Calculated properties

HSE06 predicts that MgK<sub>2</sub>H<sub>4</sub> [I4/mmm] has a calculated energy gap of 4.50 eV.
LDA gives NiPd<sub>5</sub>(110) [P4/mmm] (7.7 Å film) a DOS near E<sub>F</sub> (about ±0.2 eV) of 1.930 states/eV per atom, an electron spin polarization in an energy window around E<sub>F</sub> of -35.03 % and a highest spin moment of any atom of 0.882 μB.
HSE06 predicts that Nd<sub>2</sub>Be<sub>2</sub>SiO<sub>7</sub> [P-42<sub>1</sub>m] has a highest spin moment of any atom of 2.826 μB.
optB88-vdW gives a neutral Ti-on-Ni antisite defect (TiNi) in Ni<sub>4</sub>Ti<sub>3</sub>Si<sub>4</sub> [C2/m] (33-atom cell) a calculated energy gap between occupied and unoccupied states of 0.000 eV.
PET-OMAD-S (machine-learned potential) predicts that a neutral Hf monovacancy (VHf) (site 1 of 2) in NbHf<sub>3</sub>C<sub>4</sub> [Cmmm] (32-atom cell, from the pure elements) (remark: doubtful: the cell's symmetry or starting geometry may have kept it from a lower structure) has a defect formation enthalpy ΔH<sub>f</sub> of 7.87 eV.
r2SCAN gives ZnScLa<sub>2</sub>(110) [P4mm] (5.0 Å film) a mean nearest-neighbour (NN) spacing of 2.947 Å, a film thickness (nucleus to nucleus) of 2.747 Å and a shortest interatomic distance of 2.727 Å.
r²SCAN+D3(BJ) gives hcp barium [P6<sub>3</sub>/mmc] a DOS near E<sub>F</sub> (about ±0.4 eV) of 1.739 states/eV per atom.
SevenNet-0 (machine-learned potential) gives In<sub>2</sub>Ba<sub>3</sub>AsP<sub>3</sub> [Cm] a Voigt–Reuss–Hill shear modulus of 9.89 GPa, a Young's modulus E in the Hill approximation of 26.23 GPa, an ω<sub>max</sub>(Γ) of the simulation cell of 267.1 cm-1, a formation energy referenced to the C2/m phases of Ba<sub>3</sub>In<sub>2</sub>As<sub>4</sub> and Ba<sub>3</sub>In<sub>2</sub>P<sub>4</sub> of 19.00 meV per atom, a Hill-averaged Poisson ratio of 0.326 and a longitudinal acoustic velocity (polycrystalline average) of 2.817 km s⁻¹.